First-principles data

* wurtzite GaN [P63mc], Si on Ga's site next to a vacancy of Ga, in its lowest form at each charge: HSE06 (remark: the spin is unsure; not checked against measurements) (0/1-) charge transition level above the VBM 1.50 eV, d(E_T − E_V)/dp, 0/-1 level -1 meV/GPa, shift per unit pressure of the (0/-1) trap depth measured from the conduction band edge, E_C − E_T 39 meV/GPa
* m-HfO2, interstitial W (W_i), net spin moment: 1 μB for charge +1, 0 μB for charge 0: HISS (remark: the spin is unsure; this method missed its lab check) (1+/0) charge transition level above the VBM 5.27 eV, (1+/0) charge transition level below the CBM 1.31 eV
* 4H-SiC [#186], complex formed by interstitial O and a Si vacancy (O_i–V_Si), Si k-site, spin moment 1 μB at q = -1, 0 μB at q = -2, not the ground-state structure at q = -1 but a metastable one: DD-r2SCAN (remark: the same atoms are lower as another defect) (1-/2-) charge transition level above the VBM 2.79 eV, (1-/2-) charge transition level below the CBM 0.71 eV
* ordered Ga0.125Al0.875N [#8], Pd substitutional on Al (Pd_Al), ordered alloy, Wyckoff position 2a, coordinated by 4 N at an average distance of 1.90 Å: G0W0 from r2SCAN + r2SCAN relaxation energies (remark: less sure for a partly filled d or f shell; an unsure finite-size correction; the host's gap may be too narrow; not converged with the cell's size; not checked against measurements) (2-/3-) charge transition level above the VBM 4.73 eV
* zinc-blende InP [F-43m], Ag on In's site, net spin 2 μB at charge 0 and 1 μB at charge -1: r2SCAN (remark: this method missed its lab check) (0/1-) charge transition level above the VBM 0.25 eV, (0/1-) charge transition level below the CBM 0.78 eV
* fluorite CaF2, complex formed by a Na substitutional on Ca and a La substitutional on Ca (Na_Ca–La_Ca), lowest-energy configuration for each charge state: HSE06 (remark: not checked against measurements) (0/1-) charge transition level above the VBM 9.07 eV, d(E_T − E_V)/dp, 0/-1 level 33 meV/GPa, shift per unit pressure of the (0/-1) trap depth measured from the conduction band edge, E_C − E_T 43 meV/GPa
* HfZrO4 [Pc], Y on Hf's site next to a vacancy of O, an ordered alloy, in its lowest form at each charge: HSE06 (remark: its two charges lie on unlike sites or axes; not checked against measurements) (0/1-) charge transition level above the VBM 4.33 eV, d(E_T − E_V)/dp, 0/-1 level 4 meV/GPa, shift per unit pressure of the (0/-1) trap depth measured from the conduction band edge, E_C − E_T 7 meV/GPa
* isolated Ni atom dissolved in compacted a-SiO2, ensemble mean over amorphous models, lowest-energy site in each: PBEsol on r2SCAN geometries (remark: not checked against measurements; the glass is a bond-switching model) (2+/1+) charge transition level above the VBM 1.16 eV